compound  symmetry  theory  ΔE_f [eV per atom]
SSbV2  R3m  optB86b-vdW  -0.38